Calculated properties

Calculations on the reaction Si-H* + Si2Cl6 → Si-Si(SiCl3)Cl2* + HCl on Si(100)-(2×1), with one H on each dimer atom (1.18 nm² cell, gas at 10 Pa) with transition-state theory on HSE06-D3(BJ)//r²SCAN+rVV10 (remark: r2SCAN+rVV10 missed its lab check on sticking probabilities; with estimated vibrations) yield a log10 of the first-order rate constant for reaction of the adsorbed species, in s⁻¹, at 250 °C of -4.8.

Calculations on near-interfacial V_O in an amorphous Al2O3/In3GaZn2O8 bilayer, both layers amorphous (6.6 Å into the amorphous In3GaZn2O8 from interface 2, total charge 0, reaction: the O vacancy + H2 → 2 H on its cations) with HSE06 hybrid DFT (remark: one path at one site in one model; the H2 is bound to the site; an end point may not be fully relaxed; may include a change elsewhere in the stack; more than one step, with one saddle converged; not checked against measurements) yield an Ea,rev of 1.17 eV.

Calculations on the reaction CH3OH* + I* → CH3O* + HI* on Mo(110) with rev-vdW-DF2 (remark: this method missed its lab check) yield an E_act vs. separately adsorbed reactants of 1.26 eV.

Calculations on one NH3 molecule in organosilicate glass (SiCOH) with CH3/Si = 1 (Si22C22O33H66 model) (at rest in the deepest energy well of a single cell, centered 2.37 Å from the closest atom of the undisturbed matrix, with a closest contact of 2.27 Å between H and O) with r²SCAN+rVV10 (remark: the glass is a bond-switching model) yield a largest harmonic wavenumber of the guest species with the host immobilized of 3550 cm⁻¹, a guest harm. vib. freq. (2nd highest, glass fixed) of 3530 cm⁻¹, a rigid-host harmonic frequency ω of guest mode 3 (in descending order of frequency) of 3430 cm⁻¹, a 4th highest harmonic frequency of the guest (host atoms fixed) of 1660 cm⁻¹, a 5th highest harmonic frequency of the guest (host atoms fixed) of 1630 cm⁻¹ and a 6th highest harmonic frequency of the guest (host atoms fixed) of 1090 cm⁻¹.

Calculations on one Ar atom in hydrogenated amorphous silicon nitride (SiN:H) with 20% H (modelled as Si44N62H26) with transition-state theory on PBE0-D3(BJ) on r²SCAN+rVV10 geometries (remark: not checked against measurements; the glass is a bond-switching model; uncertain by an order of magnitude or more; a real film may be far more permeable) yield a log10 of the permeability coefficient in mol/(m·s·Pa) at infinite dilution and 25 °C, median over 5 simulation cells of -66.5, a log10 of the permeability coefficient in mol/(m·s·Pa) at infinite dilution and 200 °C, median over 5 simulation cells of -47.2 and a log10 of the permeability coefficient in mol/(m·s·Pa) at infinite dilution and 400 °C, median over 5 simulation cells of -37.5.

Calculations on hydroxylated monoclinic HfO2(-111), with 2.3 terminal OH and 2.3 bridging OH per nm², after replacing 0.8 OH per nm² by F (1.31 nm² cell) with r²SCAN+rVV10 yield a VBM of the upper half of the slab vs. vacuum of -6.78 eV and a CBM of the slab's upper half vs. vacuum of -2.02 eV.

With r²SCAN+rVV10, we obtain for a free-standing TiO2(101) thin film (rutile, P42/mnm, 6 cation layers) ((2×1) surface cell, 2 extra O in peroxide form per face per 50 Å²) (remark: not checked against measurements) a bond length averaged over cation layer 1 as counted from each of the two surfaces of 1.954 angstrom, a bond length averaged over cation layer 2 as counted from each of the two surfaces of 1.942 angstrom and a bond length averaged over cation layer 3 as counted from each of the two surfaces of 1.952 angstrom.

With RPBE, we obtain for Ru ad-cluster of 3 atoms on Cu(100) (most stable configuration found, no reaction with the surface) (remark: the same calculation in r2SCAN+rVV10 missed its lab check) a binding energy per atom relative to isolated adatoms (positive = bound) of 0.86 eV, a reaction energy for cluster(N) → cluster(N−1) + isolated adatom, all adsorbed of 1.19 eV, an energy per atom relative to the bulk metal of 1.94 eV and a per-atom atomisation energy of the adsorbed cluster into gas-phase atoms, leaving the clean slab of 4.04 eV.

Calculations on gaseous Mg(NHMe)2 (name: bis(methylamido)magnesium) with binary-encounter-Bethe (BEB) theory on Hartree-Fock orbitals with an ωB97M-V threshold (remark: not checked against measurements) yield a maximum total ionisation cross section by electron impact of 14.1 Å² and an electron kinetic energy at the ionisation cross-section peak (E_peak) of 70 eV.

Calculations on the reaction SiCl2I* → SiCl2* + I* on Ni-terminated δ-Ni2Si(100) (axes b < a < c) with rev-vdW-DF2 yield a Si-I bond length in the transition state (breaking bond) of 3.70 angstrom, a transition-state imaginary-mode wavenumber with immobile slab atoms, sign dropped of 33 cm⁻¹, a net charge on the adsorbate at the saddle point (Bader partitioning) of -0.16 e and a ZPE(TS) − ZPE(reactant state) of -0.01 eV.

With RPA@PBEsol//r²SCAN+rVV10, we obtain for adsorbed HCl on clean In0.5Ga0.5As(110) (associative (non-dissociative) adsorption at 0.69 nm⁻²) (remark: not checked against measurements; the alloy is an ordered stand-in; at best metastable, as a reacted form is lower in r2SCAN+rVV10) a binding energy to the surface (negative if bound) of -0.30 eV.

Calculations on Y3NiAl3Ge2 [P-62m] (geometry optimized at the r²SCAN level) with HSE06 + Boltzmann transport with a constant mean free path (remark: the same calculation in r2SCAN missed its lab check) yield a Hall carrier concentration nH at 295 K (from the magnitude of the mean RH) of 18.7 ×10²² cm⁻³ and a ratio of Hall mobility to mean free path (in nm) at 295 K of 0.150 cm²/Vs.